Formula; Space group; Case; Functional; Result
InAgLa; Imm2; -; DFT (r2SCAN); "stiffness coefficient c11 120 GPa; stiffness coefficient c12 34.4 GPa; stiffness coefficient c13 48.0 GPa; stiffness coefficient c22 82.5 GPa; stiffness coefficient c23 39.2 GPa; stiffness coefficient c33 104 GPa"
Al₂GaRu₃; Cmmm; -; DFT (r2SCAN); "minimum Ru–Al interatomic distance 2.58 Å; minimum Ru–Ga interatomic distance 2.58 Å"
Mn₂BaTl₃F₉; P-3m1; -; r2SCAN+U; "average QTAIM charge of Tl 0.86 e; average QTAIM charge of Ba 1.71 e; average QTAIM charge of Mn 1.64 e; average QTAIM charge of F -0.84 e"
OsLi₈O₆; P-1; -; r2SCAN shifted to the HSE06 gap; "theoretical absorption onset energy minus bandgap 0.08 eV; direct absorption edge (α = 10 μm⁻¹) 3.21 eV; ideal PCE at 0.5 μm absorber thickness (direct transitions only) 14.6 %"
Ca2SnGeSe4; P2/m; -; r2SCAN+rVV10 shifted to the HSE06 gap; "zero-frequency electronic refractive index 3.05; high-frequency dielectric constant 9.32; refractive index n (λ = 589 nm) 3.56; long-wavelength Δn 0.067; birefringence value (Δn) at λ = 589 nm 0.221; direct absorption edge (α = 1 μm⁻¹) 1.96 eV"
GaPt₄Sr₂Ge₃; P-4m2; -; DFT (r2SCAN); "N_4d(EF) of Sr in states/(eV·Sr atom) 0.47; N_5d(EF) of Pt in states/(eV·Pt atom) 0.35; N_4s(EF) of Ga in states/(eV·Ga atom) 0.041; N_4p(EF) of Ga in states/(eV·Ga atom) 0.49; N_4s(EF) of Ge in states/(eV·Ge atom) 0.059; N_4p(EF) of Ge in states/(eV·Ge atom) 0.49"
C₆H₁₂N₂S₄; C2/m; -; r2SCAN+rVV10; "me* (DOS) 1.0 m_e; effective DOS Nc (T = 300 K) 2.5e+19 per cm³; energy offset of the second conduction band from the first 1.53 eV; hole mass 1.9 m_e; hole DOS effective mass 1.9 m_e; NV (300 K) 6.8e+19 per cm³"
Pb₂NaKAs₂; P3m1; -; r2SCAN+rVV10 shifted to the HSE06 gap; "no(589 nm) 4.68; index of refraction along c at a wavelength of 589 nm 3.52"
AuTi₄Si₄; C2/m; -; DFT (r2SCAN); "average QTAIM charge of Ti 1.30 e; average QTAIM charge of Au -1.54 e; average QTAIM charge of Si -0.92 e"
ZrNF; R-3m; -; DFT (r2SCAN); "average Bader volume of Zr 10.6 Å³; average Bader volume of N 13.5 Å³; average Bader volume of F 11.3 Å³"
SrRhZnSn2; P4/nmm; -; DFT (r2SCAN); "average Bader volume of Sr 19.7 Å³; average Bader volume of Rh 24.6 Å³; average Bader volume of Zn 19.9 Å³; average Bader volume of Sn 26.1 Å³"
Mn₃SrP₂; C2/m; -; DFT (r2SCAN); "average Bader volume of Sr 19.8 Å³; average Bader volume of Mn 13.3 Å³; average Bader volume of P 25.3 Å³"
Mg4IrGe; C2/c; 193Ir Mössbauer spectrum; DFT (r2SCAN); iridium isomer shift referenced to metallic iridium 0.77 mm/s
zero-dimensional perovskite SnCs₄Br₆; -; -; r2SCAN+rVV10; "average Bader volume of Cs 39.0 Å³; average Bader volume of Sn 23.2 Å³; average Bader volume of Br 42.6 Å³"
NpLaK₂O₆; Fm-3m; -; DFT (r2SCAN); "me* (DOS) 49 m_e; effective DOS Nc (T = 300 K) 8.5e+21 per cm³; energy offset of the second conduction band from the first 0.83 eV; hole mass 1.7 m_e; hole DOS effective mass 6.0 m_e; NV (300 K) 3.7e+20 per cm³"
Hg₂CdO₆Se; P-1; -; DFT (r2SCAN); theoretical VBM–CBM gap 1.56 eV